First-principles data

- tetragonal Ti2Rh4Ni2B (I4/mmm, No. 139): r²SCAN bulk modulus B0 237 GPa
- tetragonal Ta5Ir4Pd (P4/mmm, No. 123): PET-MAD-S 1.6 (machine-learned potential) bulk modulus B0 222 GPa